Q: What does DFT-PBEsol give for a foreign Au atom on the (111) crystal face of Ni (Fm-3m) (12.0 Å terraces separated by type-A steps on unreconstructed (557), with one Au atom adsorbed in a threefold fcc terrace hollow for every 7.3 Å of step)?
A: The height above the unrelaxed terrace is 1.99 Å and the shortest Au-Ni distance is 2.49 Å.

Q: What does r²SCAN ΔSCF on r²SCAN+rVV10 geometries give for a Xe atom (bonded to Ni of the surface) of reacted XeF2 (split into Xe (on Ni) and 2 × F (on Si)) on pristine NiSi(010) in the Pnma setting with b as the smallest lattice parameter (areal coverage of 0.89 per square nanometer) (remark: not checked against measurements; the thin slab distorts; the surface is metastable, as it has a lower form; other products may be lower)?
A: The core-level Xe 3d5/2 binding-energy shift (relative to Xe bonded to 2 F in gaseous XeF2, after adding the adsorbate-free surface's work function) is -4.70 eV, the initial-state part of the Xe 3d5/2 shift (relative to Xe bonded to 2 F in gaseous XeF2, after adding the adsorbate-free surface's work function) is -2.55 eV and the final-state (screening) part of the Xe 3d5/2 shift (relative to Xe bonded to 2 F in gaseous XeF2, after adding the adsorbate-free surface's work function) is -2.15 eV.

Q: What does r²SCAN+rVV10 give for the reaction O-AlMe2* + OH → O-AlMe(OH)* + Me (ligand's substitution by a radical; following O-H* + AlMe3 → O-AlMe2* + CH4; the grafted Al is bonded to one O and one OH of the surface) on α-cristobalite SiO2(101) with 4.9 single silanols per nm² (1.63 nm² cell)?
A: The Al-O distance at the transition state (a bond that the reaction forms) is 1.74 Å and the Al-C distance at the transition state (a bond that the reaction breaks) is 2.37 Å.

Q: What does HSE06 on r²SCAN geometries give for an O atom (bonded to 4 In; 3.11 Å from the defect) at interstitial H (charge +1; as a hydroxyl; nearest metals Zn at 2.4 Å, In at 2.6 Å, Ga at 2.6 Å, In at 2.8 Å and In at 3.1 Å) in amorphous 5:1:3 indium-gallium-zinc oxide (remark: such values missed their lab check; a learned potential made the glass)?
A: The quadrupole coupling C_Q of ¹⁷O is -2.94 MHz.

Q: What does HSE06-D3(BJ)//r²SCAN+rVV10 give for HfCl4 adsorbed on a full inhibitor layer of pivalic acid (bound by tBuCOOH + NH2* → C5H9O2* + NH3; 3.4 per nm²) on amorphous Si3N4 with 4.3×10¹⁴ cm⁻² NH2 and 4.3×10¹⁴ cm⁻² NH (lateral cell area: 1.16 nm²) (remark: not checked against measurements; one patch of a glass that a learned potential made; the slab has a lower form)?
A: The molecular adsorption energy (negative if bound) is -0.45 eV.

Task: estimate the optB86b-vdW on r²SCAN geometries result for Ag diffusion by exchange with a vacancy in TiN (Fm-3m) (substituting for N, as a complex with a vacant N site) (remark: not checked against measurements).
Answer: solute-vacancy binding energy (positive if they attract) 0.04 eV

Q: What does rev-vdW-DF2 give for one Mn dopant at a first-layer Cu lattice site of the Cu(110) slab?
A: The height of Mn above the clean surface's top atoms is 0.15 Å, the displacement of Mn from the lattice site is 0.15 Å, the distance from Mn to the nearest Cu is 2.57 Å, the Bader charge of Mn is 0.53 e, the change in the slab's magnetic moment is 4.5 μB and the largest displacement of a host atom is 0.03 Å.

Q: What does ωB97M-V//ωB97X-D3(BJ) give for the dissociation of GeFCl2⁻ into GeCl2⁻ and F in the gas phase (remark: not checked against measurements)?
A: The dissociation energy at 0 K is 5.56 eV.